DFT results

α-SnS(010) slab, 4.0-Å-thick slab by SevenNet-0 (machine-learned potential) -> surface energy 0.17 J/m²
LaNiBN (space group P4/nmm), (001) surface, 14.9 Å film by r²SCAN (remark: doubtful: it includes the strain energy of another functional's geometry) -> surface energy 0.97 J/m²
HfPdSi (space group Pnma), (010) surface, 7.7 Å film by SevenNet-l3i5 (machine-learned potential) -> surface energy 1.90 J/m²
ordered Cd₀.₂Zn₀.₈Se(112̄0) slab (space group R3m), 8.2-Å-thick slab by PET-OMat-S (machine-learned potential) -> surface energy 0.26 J/m²
CoNiGeSi(010) slab (space group Pmn2₁), 15.8-Å-thick slab by GGA-PBEsol -> surface energy 2.44 J/m²
TiWSi₄(110) slab (space group F222), 4.1-Å-thick slab by PET-OMat-S (machine-learned potential) -> surface energy 1.84 J/m²
InGaTe₅(100) slab (space group I4̄), 4.0-Å-thick slab by PET-OMat-S (machine-learned potential) (remark: doubtful: the cell's symmetry or starting geometry may have kept it from a lower structure) -> surface energy 0.18 J/m²
WC-type MoN(112̄0) slab (space group P6̄m2), 8.5-Å-thick slab by DFT-LDA (remark: doubtful: it includes the strain energy of another functional's geometry) -> surface energy 2.45 J/m²